Simulation summary

- Li3SmI6 [C2/m, #12], wavelength: 193: HSE06 with independent particles absorption coefficient at 193 nm on HSE06's bands 66.25 per μm, electronic permittivity by independent particles on HSE06's bands 4.14, Abbe number on HSE06's bands 18.6
- RuSi7 [R-3, #148], wavelength: 193: HSE06 with independent particles absorption coefficient at 193 nm on HSE06's bands 194.24 per μm, electronic permittivity by independent particles on HSE06's bands 22.61
- AgScO2 [P6_3/mmc, #194], wavelength: 193: HSE06 with independent particles absorption coefficient at 193 nm on HSE06's bands 56.15 per μm, electronic permittivity by independent particles on HSE06's bands 4.52, Abbe number on HSE06's bands 19.4
- MgPd3O6 [Cmmm, #65], wavelength: 193: HSE06 with independent particles absorption coefficient at 193 nm on HSE06's bands 93.18 per μm, electronic permittivity by independent particles on HSE06's bands 8.13
- CuNbO3 [R-3c, #167], wavelength: 193: HSE06 with independent particles absorption coefficient at 193 nm on HSE06's bands 73.28 per μm, electronic permittivity by independent particles on HSE06's bands 6.62
- LiIn2MoF6 [Fm-3m, #225], wavelength: 193: HSE06 with independent particles absorption coefficient at 193 nm on HSE06's bands 60.42 per μm, electronic permittivity by independent particles on HSE06's bands 3.51, Abbe number on HSE06's bands 19.2
- CuAl2GeSiAs5 [C2, #5], wavelength: 193: HSE06 with independent particles absorption coefficient at 193 nm on HSE06's bands 171.47 per μm, electronic permittivity by independent particles on HSE06's bands 10.39
- PbMnSBr2 [Cmcm, #63], wavelength: 193: HSE06 with independent particles absorption coefficient at 193 nm on HSE06's bands 127.40 per μm, electronic permittivity by independent particles on HSE06's bands 5.43, Abbe number on HSE06's bands 15.5